electron-impact ion-pair formation from gas-phase NbCl₄(NCO) yielding NbCl₄⁺ and NCO⁻ / CCSD(T)//ωB97X-D3(BJ) (remark: not checked against measurements; some of this molecule's thresholds have a large triples correction) / thermochemical threshold at 0 K 7.38 eV
electron-induced heterolytic cleavage SnCl₄(OH₂) → SnCl₃(OH₂)⁺ + Cl⁻ in the gas phase / CCSD(T)//ωB97X-D3(BJ) (remark: not checked against measurements) / thermochemical threshold at 0 K 7.27 eV
gas-phase dissociative ionization e⁻ + Co(CO)2(NO)(thf) → Co(CO)2(thf) + NO⁺ + 2 e⁻, thf: tetrahydrofuran / r²SCAN-D4//ωB97X-D3(BJ) (remark: not checked against measurements) / thermochemical threshold at 0 K 12.00 eV
the gas-phase dissociative electron attachment e⁻ + CoCp(OH2) → Co(OH2) + Cp⁻ / CCSD(T)//ωB97X-D3(BJ) (remark: not checked against measurements; some of this molecule's thresholds have a large triples correction) / thermochemical threshold at 0 K 1.89 eV
gas-phase dissociative ionization e⁻ + PdF(acac) → Pd(acac)⁺ + F + 2 e⁻, acac: acetylacetonato / r²SCAN-D4//ωB97X-D3(BJ) (remark: not checked against measurements) / thermochemical threshold at 0 K 11.06 eV
dissociative electron ionisation of isolated LaCl₃(CO) (products: LaCl₃, CO⁺, 2 e⁻) / PBE0-D3(BJ)//ωB97X-D3(BJ) (remark: not checked against measurements) / thermochemical threshold at 0 K 14.46 eV
the gas-phase dissociative ionization e⁻ + Fe(CO)2(NO) → Fe(CO)2⁺ + NO + 2 e⁻ / CCSD(T)//ωB97X-D3(BJ) (remark: not checked against measurements; a large triples correction) / thermochemical threshold at 0 K 8.68 eV
gas-phase dissociative electron attachment e⁻ + NbF5(PMe3) → NbF4(PMe3)⁻ + F / B2GP-PLYP-D3(BJ)//ωB97X-D3(BJ) (remark: not checked against measurements) / thermochemical threshold at 0 K 4.56 eV
gas-phase dissociative ionization e⁻ + GeF(hmds) → Ge(hmds)⁺ + F + 2 e⁻, hmds: bis(trimethylsilyl)amido / r²SCAN-D4//ωB97X-D3(BJ) (remark: not checked against measurements) / thermochemical threshold at 0 K 11.26 eV
the gas-phase ion-pair formation e⁻ + BMe3(OMe2) → BMe2(OMe2)⁺ + CH3⁻ + e⁻ / CCSD(T)//ωB97X-D3(BJ) (remark: not checked against measurements) / thermochemical threshold at 0 K 8.36 eV
the gas-phase dissociative ionization e⁻ + Si(OMe)3(dmp) → Si(OMe)2(dmp) + OCH3⁺ (rearranged) + 2 e⁻, dmp: 3-dimethylaminopropyl / PBE0-D3(BJ)//ωB97X-D3(BJ) (remark: not checked against measurements) / thermochemical threshold at 0 K 12.14 eV
gas-phase dissociative ionization e⁻ + Co(CO)(NO)(NMe3) → Co(CO)(NMe3)⁺ + NO + 2 e⁻ / PBE0-D3(BJ)//ωB97X-D3(BJ) (remark: not checked against measurements; the double hybrid and the other functionals disagree) / thermochemical threshold at 0 K 7.42 eV